Crystal & Space group & Case & Theory & Remark & Result \\
\hline
LiF(100) slab & - & ligand transfer F* + B(CH3)3 → CH3* + BF(CH3)2, which hands CH3 to a top Li atom (originally bonded to 5 F), 1.18 nm² cell & RPBE//r2SCAN+rVV10 & not checked against measurements & pre-reaction adsorption energy, negative for a bound state 0.35 eV \\
Si diffusion along the Σ5 (001) twist grain boundary in bcc W & - & - & DFT (r2SCAN) & this method missed its lab check & diffusion activation energy along [310], including any defect formation 2.57 eV; diffusion activation energy along [$\bar{1}$30], including any defect formation 2.57 eV; activation energy difference relative to bulk diffusion, along the easiest direction -2.69 eV; Q$_{gb}$,min − Q$_{bulk}$ + E$_{seg}$ -4.31 eV \\
gaseous ZrF(OH) & - & name: fluoro(hydroxo)zirconium & binary-encounter-Bethe (BEB) theory on G0W0 levels//ωB97X-D3(BJ) & not checked against measurements; a ground state's spin is unsure & total electron-impact ionization cross section at 8 eV 0.368 Å²; total electron-impact ionization cross section at 10 eV 1.08 Å²; total electron-impact ionization cross section at 12 eV 1.67 Å²; total electron-impact ionization cross section at 15 eV 2.70 Å²; total electron-impact ionization cross section at 20 eV 4.43 Å²; total electron-impact ionization cross section at 30 eV 6.56 Å² \\
Si(100) 2×1 with both atoms of every dimer bearing one Cl & - & etch step Cl(g) → Cl (on its neighbour Si), with the surface's C-Si (the named bond) parted (the first reaction of Cl• near the C-Si dimer bond of (*Si)2(*SiCl)CCl; C in place of the reacting Si atom), 1.18 nm² cell & r2SCAN+rVV10 & this method missed its lab check on barriers; another bond may react more easily; semilocal DFT tends to lower or remove radicals' barriers; the etchant has already bound at the start; the saddle may be that of another motion & energy barrier referenced to an intermediate 0.65 eV \\
monoclinic zirconium oxide & - & gallium–vacancy defect pair (Ga$_\text{Zr}$–Va$_\text{O}$), charge 0, spin 1/2, on the O site with 3 Zr at a mean 2.09 Å, about C1 symmetry, nucleus: Zr with 7 O at 2.06 to 2.29 Å, 3.4 Å from the atom with the most spin & PBEsol on HSE06 geometries & this charge is never the stable one & local spin population from Voronoi analysis 0.008 electrons \\
RuSi & Pm-3m & interstitial I, I takes a site of Si and pushes that atom out, under 1 bar of I2, if no compound forms & RPBE on rescaled r2SCAN geometries & not checked against measurements; the small cell strains the interstitial, raising its energy & common logarithm of the equilibrium I-to-host atom ratio in solid solution at 100 °C -160.6; common logarithm of the equilibrium I-to-host atom ratio in solid solution at 400 °C -90.8; common logarithm of the equilibrium I-to-host atom ratio in solid solution at 800 °C -58.4 \\
pre-reaction complex of the gas-phase insertion CoCl$_2$ + SiF$_2$ → Co(SiClF$_2$)Cl & - & quartet & ωB97M-V//ωB97X-D3(BJ) & not checked against measurements & H$_{rel}$ (298 K, separated reactants as zero) -57.5 kJ mol⁻¹ \\
non-crystalline Ga-Zn oxide of metal composition Ga:Zn = 1:2 & - & Zn atom (bonded to 4 O; 2.31 Å from the defect) at interstitial H (charge +1; as a hydroxyl; nearest metals Zn at 2.3 Å, Zn at 2.5 Å, Ga at 2.6 Å, Zn at 2.8 Å and Ga at 2.9 Å) & HSE06 on r2SCAN geometries & such values missed their lab check; a learned potential made the glass; includes a lasting rearrangement of the glass; the sign means little, as η is near 1 & ⁶⁷Zn quadrupole coupling constant (C_Q) -19.1 MHz \\
SiH$_3$N(CH$_3$)$_2$* → N(CH$_3$)$_2$* + SiH$_3$* on silicon-terminated tetragonal MoSi$_2$(112) with 19.4 preadsorbed Mo/nm² & - & 1.24 nm² cell & harmonic transition-state theory on optB88-vdW//rev-vdW-DF2 & the same calculation in rev-vdW-DF2 missed its lab check on clean surfaces' barriers; the barrier may be too high, as the path starts above the reactants' lowest state; the surface itself rearranges; the layer rearranges into a higher form than its reference, and a lower one may exist; may be too fast, as any rise to the separated fragments isn't counted & log10 of the reaction probability per gas-surface collision at 300 °C 0.0 \\
amorphous In-Ga-Zn oxide (In:Ga:Zn = 3:2:1) & - & In atom (bonded to 6 O; 3.80 Å from the defect) at an O vacancy holding two H (charge +2; as one H on metal and a hydroxyl; the missing O was bonded to 2 In and 1 Ga; nearest metals In at 2.0 Å, In at 2.1 Å, Ga at 2.8 Å, Ga at 3.0 Å and Ga at 3.4 Å) & DFT (r2SCAN) & such values missed their lab check, which had only other elements; a learned potential made the glass & QCC C_Q for In-115 -126 MHz; asymmetry parameter η of the electric field gradient tensor 0.22 \\
aluminium & Fm$\bar{3}$m & random distribution of S on the Al sublattice, 12.0 per 100 lattice sites, atoms at rest, averaged over directions & r2SCAN + Kubo-Greenwood on PBEsol geometries & the lattice partly rebuilt itself on relaxing; a cell changed shape, which a film might not allow & residual electrical resistivity 54.1 μΩ-cm; concentration-normalised residual resistivity of the defects 4.5 μΩ cm per % of sites \\
Si-site Al near the boundary between SiO$_2$ and polar-face 4H-SiC & - & 1.4 Å into the 4H-SiC from interface 2, the C face, (000-1), of 4H-SiC against SiO2, at a site bonded to 4 C & HISS & one site in one model; the same calculation in HSE06 missed its lab check & defect level (0/-1) above E$_V$ of 4H-SiC 1.10 eV \\